Simulation summary

| formula | space group | system | theory | remark | result |
|---|---|---|---|---|---|
| ZnTe | F-43m | Bi on Zn's site, in its lowest form at each charge | DFT-HSE06 | not checked against measurements | transition level above the valence band top at a hydrostatic volume change of -1.5% (+1/0) 1.546 eV; transition level above the valence band top at a hydrostatic volume change of +1.5% (+1/0) 1.583 eV; transition level above the valence band top at -2% biaxial strain in the (001) plane in the most favourable orientation (+1/0) 1.472 eV; transition level above the valence band top at +2% biaxial strain in the (001) plane in the most favourable orientation (+1/0) 1.480 eV; transition level above the valence band top at -1% strain under uniaxial stress along [110] in the most favourable orientation (+1/0) 1.503 eV; transition level above the valence band top at +1% strain under uniaxial stress along [110] in the most favourable orientation (+1/0) 1.539 eV |
| cubic diamond (C) | - | substitutional Na atom (Na(C)), M_tot = 3 μ_B at q = 0, M_tot = 2 μ_B at q = -1 | HISS | the spin is unsure; such values missed their lab check | relaxation energy (charge 0, from the geometry of charge -1) 0.11 eV; Huang Rhys factor (charge 0, from the geometry of charge -1) 4.9; effective phonon energy (charge 0, along the 0/-1 configuration coordinate) 22 meV; relaxation energy (charge -1, from the geometry of charge 0) 0.23 eV; Huang Rhys factor (charge -1, from the geometry of charge 0) 6.1; effective phonon energy (charge -1, along the 0/-1 configuration coordinate) 39 meV |
| Si–Si bond cleavage by aqueous HF2⁻ at the (100)-like Si(OH)2-Si edge site of the H-terminated Si10 cage cluster | - | with 3 extra explicit water molecules and 1 M etchant, via an associative route other than the lowest route identified | ωB97M-V/SMD//B3LYP-D4 | this method missed its lab check | Gibbs energy barrier at 25 °C (largest rise from the reactants or any minimum reached first) 57.4 kJ/mol |
| Mg occupying Al sites at the (211) twin boundary of θ-CuAl2 | - | Al substitutional site, 1.5 Å off the boundary plane, 1 solute/0.74 nm² | DFT-r2SCAN | not checked against measurements | segregation energy from a substitutional site in bulk CuAl2 (negative if bound) -0.11 eV |
| formation of HCl and Ge(OH)(SiH3)3 from HOCl and GeH(SiH3)3 in aqueous solution | - | pure water as a continuum only, non-dissociated solutes at 1 mol/L | PBE0-D3(BJ)/SMD//B3LYP-D4 | checked against only a few measurements | Gibbs energy of reaction at 25 °C -252.4 kJ/mol |
| Cu | Fm-3m | cleavage through a sheet of Ag on Cu sites in the (111) plane, 9.04 Ag per nm² or 1 per 2 primitive cells of the plane, neutral cell, cut between atomic planes 2.06 Å apart | RPBE on rescaled r2SCAN geometries | not checked against measurements | relaxed work of separation (both faces together) 1.657 J/m² |
| hydroxylated hexagonal La2O3(0001) (10.0 OH/nm²) | - | surface O atom (bonded to H and 2 La, and to Al of the adsorbate; donating an H bond to O; 0.2 Å above the adsorbate-free surface's top heavy atom) beside the adsorbed product of the step O-H* + AlMe2Cl → O-AlMeCl* + CH4, adsorbed at an areal density of 0.83/nm² | r2SCAN on r2SCAN+rVV10 geometries | one of several forms of this termination; the surface is metastable, as it has a lower form; the product may have lower forms | Bader charge of O (ground state) -1.49 e |
| intermediate formed during F⁻-induced Zr–O scission of the ZrO2 model cluster Zr(OH)3-OZr(OH)3 in water | - | 4 further explicit waters, etchant at 1 mol/L, a path on which the metal first binds the new group; at this point: with the bond whole and a new group other than water on the metal | ωB97M-V/SMD//B3LYP-D4 | - | Zr-O Wiberg bond order (bond to the leaving group) 0.43; intrinsic atomic orbital charge on the central Zr 1.76 e; intrinsic atomic orbital charge on the leaving O -0.83 e; Zr-F Wiberg bond order (new bond) 0.61 |
| P-4m2 phase of InAlP2 in which carbon substitutes for 12.5% of the aluminum atoms (1.4×10²¹ dopants per cm³) | - | long-range-ordered alloy, q = 0 dopant with periodic images, r2SCAN lattice of the undoped host, site point group m, no SOC | HSE06 on r2SCAN geometries | not checked against measurements; another form is close in energy, and other methods may prefer it | magnetic moment per dopant 1 μB; magnetic moment on C 0.34 μB; magnetic moment on C's neighbors 0.04 μB |
| zinc-blende GaP | F-43m | vacancy of P, net spin 0 μB at charge +3 and 1 μB at charge +2 | DD-r2SCAN | one charge is never the lowest (negative U); such barriers missed their lab check, and real ones can be far lower | classical capture barrier from the configuration-coordinate curves (hole capture at charge +2) 0.02 eV; Marcus capture barrier (hole capture at charge +2) 0.02 eV |
| interstitial nitrogen near the interface of SiO2 on Si3N4 | - | 5.6 Å from interface 1 in the amorphous SiO2 layer, with 1 O and 1 Si nearest neighbors at charge 0 versus 1 O and 2 Si at charge -1 | DFT-r2SCAN | one site in one model; the same calculation in HSE06 missed its lab check | transition level above valence band of amorphous Si3N4 (0/-1) 1.91 eV |
| amorphous In-Ga-Zn oxide (In:Ga:Zn = 1:4:1) | - | Ga atom (bonded to 4 O; 2.81 Å from the defect) at interstitial H (charge -1; as a hydroxyl; nearest metals Zn at 2.3 Å, Ga at 2.3 Å, In at 2.5 Å, Ga at 2.8 Å and Ga at 3.0 Å) | DFT-r2SCAN | not checked against measurements; a learned potential made the glass; metals trap two of the electrons, and in HSE06 such forms are almost never as stable as charge +1; without the cell's charged background, about 0.2 eV higher per unit of positive charge; with the core hole its sign may differ | initial-state Ga 1s binding-energy shift (relative to its element's mean in the defect-free film) -0.06 eV; initial-state Ga 1s binding-energy shift (relative to the same atom without the defect) -0.17 eV |
| ordered GeSe0.75S0.25 | P-1 | Pd substituting for Ge (Pd(Ge)), ordered alloy, Wyckoff position 2i with 1 S and 2 Se neighbors at an average distance of 2.53 Å | DFT-HSE06 | - | highest stable charge 0.00 e; lowest stable charge -2 e |
| a-InGaZnO (In:Ga:Zn = 4:1:1) | - | H atom (of a hydroxyl; nearest O at 0.976 and 1.97 Å; its O has In at 2.09 Å (which has 6 O), In at 2.19 Å (5 O)) at interstitial H (charge +1; as a hydroxyl; nearest metals Zn at 2.5 Å, In at 2.6 Å, In at 2.6 Å, In at 3.3 Å and Zn at 3.4 Å) | DFT-r2SCAN | such values missed their lab check, which had only other elements; a learned potential made the glass | quadrupole coupling C_Q of ²H 0.261 MHz; field-gradient asymmetry η 0.07 |
| adsorbate-free α-Al2O3(1-102) | - | ordered monolayer of the alcohol C10H5F17O (R-OH → RO* + H*, R = 1H,1H,2H,2H-perfluorodecyl, H* on a surface anion), surface density 2.05 molecules per nm², 1 in each cell | r2SCAN+rVV10 on rev-vdW-DF2 geometries | not checked against measurements | reaction energy per molecule (from the uncoated surface and the gas, negative if favourable) -3.01 eV |
| gas-phase reaction Nb(CH3)3Cl2 + HI → Nb(CH3)2Cl2I + CH4 | - | - | ωB97X-D3(BJ) | - | reaction entropy at 298 K and 1 bar -10.9 J/(mol K); zero-point contribution to the reaction enthalpy 14.3 kJ/mol |
| zircon-type HfSiO4 | - | Si-N pair (Si(Hf)–N(O)), charge 0, spin 1/2, about Cs symmetry, nucleus: N with 2 Si at 1.78 to 1.93 Å and 1 Hf at 2.41 Å, part of the defect and with the most spin | DD-PBE0 on HSE06 geometries | - | isotropic ¹⁴N hyperfine coupling a 33.5 MHz; axial ¹⁴N hyperfine coupling b (A∥ = a + 2b) 40.7 MHz; quadrupole coupling eQVzz/h of ¹⁴N 4.88 MHz; net spin on the atom (in its Voronoi cell) 0.898 electrons |
| TiSi | Pnma | Sb on Ti's site, rich limits set by the pure elements or spontaneous vacancies, ignoring other compounds | DFT-r2SCAN | not checked against measurements | solution energy (Ti-rich, Sb from bulk Sb) 5.39 eV; solution energy (Si-rich, Sb from bulk Sb) 3.78 eV |
| clean (2×2)-reconstructed GaAs(111)B surface | - | reaction H2S(g) → SH* + H* (dissociative adsorption) at two atoms of one trimer (bare As and bare As), periodic surface cell, 1.66 nm² | rev-vdW-DF2//r2SCAN+rVV10 | not checked against measurements | adsorption energy before reaction (negative if bound) -0.22 eV |
| Pca2_1 ZrO2(001) ferroelectric capacitor with Co-terminated CoSi2(001) electrodes under short-circuit boundary conditions | - | 8-cation-plane slab, CoSi2 in the fluorite structure epitaxially strained to the slab, atomically abrupt contacts, no domain walls, zero of polarization at cubic fluorite | PBEsol on r2SCAN+rVV10 geometries | the same calculation in r2SCAN+rVV10 missed its lab check; includes any change in the interface's bonding | change in the electron barrier on polarization switching (pointing away from the electrode minus toward it) -1.41 eV |
| Mo diffusion along the (11-24)[1-100] symmetric tilt grain boundary in hcp Ru | - | - | RPBE | the same calculation in r2SCAN missed its lab check | migration barrier of the pair of substitutional Mo and a vacancy on Ru sites (along [1-100]) 1.85 eV; migration barrier of the pair of substitutional Mo and a vacancy on Ru sites (along [22-4-3]) 1.73 eV; migration barrier of the Mo interstitial or interstitialcy (along [1-100]) 1.87 eV; migration barrier of the Mo interstitial or interstitialcy (along [22-4-3]) 1.51 eV |
| (0001)-oriented β-Si3N4 with 6.0 NH2 and 6.0 NH surface species per nm² | - | band of the N-H stretch of hydrogen-bonded NH2 bonded to Hf and Si (one mode per cell) at the reacting site after the step N-H* + HfI4 → N-HfI3* + HI, supercell cross-section 1.5 nm² | DFT-PBEsol | such values missed their lab check in r2SCAN+rVV10; the product may have lower forms | harmonic wavenumber 2997 cm-1 |
| α-cristobalite SiO2(101) with 4.9 single silanols per nm² | - | band of the bend of OH bonded to Si (mixed with the Si-O stretch of OH bonded to Si; 3 modes per cell) at the reacting site after the step Al-O-H* + HfCl4 → Al-O-HfCl3* + HCl (earlier: AlMe3 monomer binds at O-H and loses Me as CH4, then H2O replaces the grafted group's Me with OH, releasing CH4 (twice)), 1.6 nm² cell | r2SCAN+rVV10 | such values missed their lab check in r2SCAN+rVV10; the product may have lower forms | harmonic wavenumber (intensity-weighted mean) 878 cm-1 |
| amorphous Ga2O3 | - | Ga atom (bonded to 4 O; 2.46 Å from the defect) at an O vacancy holding two H (charge +2; as one H on metal and a hydroxyl; the missing O was bonded to 3 Ga; nearest metals Ga at 1.9 Å, Ga at 2.3 Å, Ga at 2.5 Å, Ga at 2.7 Å and Ga at 2.9 Å) | LAK on r2SCAN geometries | such values missed their lab check; a learned potential made the glass | quadrupole coupling C_Q of ⁷¹Ga 25.6 MHz |